formula  symmetry  system  functional  mean radial shift ⟨Δr⟩ of the defect's first neighbours (negative if inward) [Å]  maximum displacement of a host atom from its unrelaxed position [Å]
BiSb5S4Te5  P1  neutral Sb vacancy (site 3 of 5), 30-atom cell  r2SCAN+D3(BJ)  -0.025  0.755
PtPdSi2  P21/m  neutral Pd vacancy, 32-atom cell  DFT (PBE)  -0.101  0.259
HfZrSi₂O₈  #119  neutral Zr antisite on the Si site (site 2 of 2), 36-atom cell  DFT (PBEsol)  0.205  0.525
Mg₄Ag₃Au  #229  neutral Mg antisite on the Ag site, 64-atom cell  r2SCAN meta-GGA  0.084  0.153
HfZrTiN₃  #156  neutral Zr antisite on the Ti site, under +1.5% of biaxial strain in the (0001) plane, 24-atom cell  DFT (PBEsol)  0.052  0.057
LiFeP  P4/nmm  neutral Li vacancy, 24-atom cell  DFT (PBEsol)  -0.006  0.050
Cd4ZnSe4Te  Cm  neutral Se vacancy (site 3 of 4), 30-atom cell  DFT (PBE)  -0.301  0.670
In2Ga2AlP5  Cm  neutral P vacancy (next to 1 Al, 2 Ga and 1 In), 30-atom cell  DFT (PBEsol)  -0.163  0.830
TaMoS₂Se₂  #156  neutral S vacancy (next to 3 Ta), 24-atom cell  PBE+D3(BJ)  -0.087  0.106
TiNbRuMo  F-43m  neutral Ru-on-Ti antisite, 32-atom cell  DFT (PBEsol)  0.011  0.033
BiSb₃Te₆  #1  neutral Te vacancy (site 2 of 6), 30-atom cell  r2SCAN+D3(BJ)  -0.172  0.579
MgZnO₂  #156  neutral O vacancy (next to 3 Mg and 1 Zn), 32-atom cell  DFT (PBEsol)  -0.078  0.302
NiSi2  Fm-3m  neutral Si-on-Ni antisite, 24-atom cell  DFT (PBE)  0.076  0.076
ZrSSe  #186  neutral Se antisite on the Zr site, 24-atom cell  PBE+D3(BJ)  0.079  0.205
Hg₃AsSe₃SI  #186  neutral I vacancy, 36-atom cell  DFT (PBE)  0.240  0.247
Ta₇Nb  #229  neutral Ta antisite on the Nb site, 32-atom cell  DFT (PBE)  0.009  0.017